Formula & Symmetry & Case & Functional & Remark & Result \\
\hline
cubic yttrium sesquioxide & - & point defect Si_{Y}, Y site with O coordination number 6 and average bond distance 2.28 Å, supercell moment 1 μB for charge 0, 0 μB for charge -1, metastable atomic arrangement for charge -1 & DFT-r2SCAN & one charge is never the lowest (negative U); a lower electronic state was found; one charge would lose its carrier to a band; the host also self-traps holes; such values missed their lab check & emission FWHM at 0 K for hole capture in charge state -1 0.46 eV \\
corundum (aluminum(III) oxide) & - & point defect Ag_{i}, N↑ − N↓ equivalent to 1 μB at q = +2 and 0 μB at q = +1 & DFT-HSE06 & the same atoms are lower as another defect; such values missed their lab check & full width at half maximum of the emission band at 0 K for electron capture at charge +2 0.78 eV \\
hafnium zirconate & Pc & H_{i}–W_{Hf}, total magnetic moment 1 μB for q = +2 and 2 μB for q = +1, metastable configuration at q = +1 & DD-r2SCAN & the pair isn't bound at some charges; such values missed their lab check & full width at half maximum of the emission band at 0 K for electron capture at charge +2 0.56 eV \\
wurtzite ZnO & P63mc & Cu on Zn's site next to a vacancy of Zn, net spin 3 μB at charge 0 and 2 μB at charge -1 & HISS & such values missed their lab check & full width at half maximum of the emission band at 0 K for electron capture at charge 0 0.48 eV \\
gallium mononitride & - & H_{i}–Mn_{Ga}, N↑ − N↓ equivalent to 4 μB at q = +1 and 5 μB at q = 0 & HISS & such values missed their lab check & full width at half maximum of the emission band at 0 K for electron capture at charge +1 0.51 eV \\
germanium & - & Vac_{Ge}–In_{Ge}, N↑ − N↓ equivalent to 1 μB at q = -2 and 0 μB at q = -3 & HISS & it has rearranged away from the named sites; such values missed their lab check & full width at half maximum of the emission band at 0 K for electron capture at charge -2 0.06 eV; emission FWHM at 0 K for hole capture in charge state -3 0.05 eV \\
m-zirconium(IV) oxide & - & point defect Bi_{Zr}, N↑ − N↓ equivalent to 0 μB at q = +1 and 1 μB at q = 0 & DFT-r2SCAN & one charge is never the lowest (negative U); such values missed their lab check & full width at half maximum of the emission band at 0 K for electron capture at charge +1 0.60 eV \\
elemental silicon & - & Te_{Si}–B_{Si}, N↑ − N↓ equivalent to 0 μB at q = +1 and 1 μB at q = 0 & DFT-r2SCAN & depends on the cell's size; such values missed their lab check & emission FWHM at 0 K for hole capture in charge state 0 0.07 eV \\
cubic boron monoarsenide & F-43m & point defect Ti_{B}, total magnetic moment 0 μB for q = +1 and 1 μB for q = 0, metastable configuration at q = 0 & HISS & it has rearranged away from the named sites; such values missed their lab check & emission FWHM at 0 K for hole capture in charge state 0 0.14 eV \\
diamond (carbon) & - & Vac_{C}–Al_{C}, N↑ − N↓ equivalent to 0 μB at q = +1 and 1 μB at q = 0 & DFT-r2SCAN & such values missed their lab check & emission FWHM at 0 K for hole capture in charge state 0 0.16 eV \\
β-Ga2O3 & C2/m & F on O's site next to a vacancy of Ga, on the Ga site with 4 O neighbours at a mean 1.84 Å and the O site with 3 Ga neighbours at a mean 1.91 Å, net spin 3 μB at charge +1 and 2 μB at charge 0, in a metastable form at charge 0 & DFT-HSE06 & the spin is unsure; such values missed their lab check & full width at half maximum of the emission band at 0 K for electron capture at charge +1 0.55 eV \\
magnesium monoxide & - & point defect Cd_{Mg}, N↑ − N↓ equivalent to 1 μB at q = +1 and 0 μB at q = 0 & HISS & such values missed their lab check & full width at half maximum of the emission band at 0 K for electron capture at charge +1 0.68 eV \\
rutile titanium(IV) oxide & - & point defect Mo_{Ti}, N↑ − N↓ equivalent to 1 μB at q = +1 and 2 μB at q = 0 & DFT-HSE06 & depends on the cell's size; the host also self-traps holes; such values missed their lab check & emission FWHM at 0 K for hole capture in charge state 0 0.44 eV \\
zinc-blende CdTe & F-43m & Os on Cd's site, net spin 0 μB at charge +2 and 1 μB at charge +1 & DFT-r2SCAN & such values missed their lab check & full width at half maximum of the emission band at 0 K for electron capture at charge +2 0.11 eV \\
rutile tin(IV) oxide & - & point defect Cd_{Sn}, N↑ − N↓ equivalent to 1 μB at q = -1 and 0 μB at q = -2 & DFT-HSE06 & such values missed their lab check & full width at half maximum of the emission band at 0 K for electron capture at charge -1 0.46 eV; emission FWHM at 0 K for hole capture in charge state -2 0.42 eV \\
β-trisilicon tetranitride & P6_3/m & point defect Tc_{Si}, total magnetic moment 1 μB for q = -2 and 0 μB for q = -3, metastable configuration at q = -3 & DFT-HSE06 & one charge is never the lowest (negative U); a lower electronic state was found; such values missed their lab check & emission FWHM at 0 K for hole capture in charge state -3 0.50 eV \\